Simulation summary

PBE run on Cd2SeTe (P3m1), (11-20) surface, 11.3 Å film finished: calculated band-gap energy = 1.24 eV